Calculated properties

Ce-alloyed polar Pca2₁ HfO₂ with Ce on 6.25% of cation sites (single-domain (111) epitaxial film at +1% in-plane biaxial strain, single Hf₃₀Ce₂O₆₄ SQS, 1 ∥ long axis, 3 ∥ polarization defined relative to the fluorite phase) was studied in r2SCAN+rVV10 (remark: not checked against measurements), where its piezoelectric tensor component e33 equals -1.39 C/m², its piezoelectric tensor component e31 equals -1.87 C/m², its piezoelectric tensor component e32 equals -1.49 C/m², its piezoelectric tensor component e15 equals -0.27 C/m² and its piezoelectric tensor component e24 equals 0.63 C/m².

charge-compensated La/Sc co-doped polar orthorhombic HfO₂ (Pca2_1) with La on 6.25% and Sc on 6.25% of cation sites and vacancies on 3.12% of O sites (σ = 0, Hf₂₈La₂Sc₂O₆₂ SQS (one configuration), monodomain, direction 1 = longest axis, direction 3 = +P defined from the fluorite structure) was studied in r2SCAN meta-GGA (remark: not checked against measurements), where its piezoelectric tensor component e33 equals -1.40 C/m², its piezoelectric tensor component e31 equals -1.57 C/m², its piezoelectric tensor component e32 equals -1.61 C/m², its piezoelectric tensor component e15 equals -0.27 C/m² and its piezoelectric tensor component e24 equals 0.47 C/m².